Calculated properties

Compound  System  Method  Remark  Result
InGaZnO4 quenched into the amorphous state at 3 K ps⁻¹  Zn atom (bonded to 4 O; 3.82 Å from the defect) (the higher in coupling of 2 such) at an O vacancy holding two H (charge 0; as two H on metals; the missing O was bonded to 2 In, 1 Ga and 1 Zn; nearest metals Ga at 1.7 Å, Zn at 2.0 Å, In at 2.2 Å, In at 2.6 Å and Zn at 3.3 Å)  DFT-r2SCAN  such values missed their lab check; a learned potential made the glass  quadrupole coupling C_Q of ⁶⁷Zn 26.6 MHz; field-gradient asymmetry η 0.46
H2S adsorbed on bare TiN(111), ending in Ti  coverage 1.08 per nm², reacted: split into S (on Ti) and 2 × H (on Ti), 2 S-H bonds opened  vdW-DF2  the same calculation in r2SCAN+rVV10 missed its lab check; other products may be lower  reactive adsorption energy from the gas (negative if exothermic) -6.06 eV
unimolecular decomposition of SiCl3Br(g) to SiCl3(g) and Br(g)  -  PBE0-D3(BJ)//ωB97X-D3(BJ)  not checked against measurements  bond dissociation energy at 0 K 3.83 eV
fragmentation pathway [SbHCl]⁺ → SbH + [Cl]⁺ (gas phase)  -  ωB97M-V//ωB97X-D3(BJ)  not checked against measurements  dissociation energy at 0 K 7.67 eV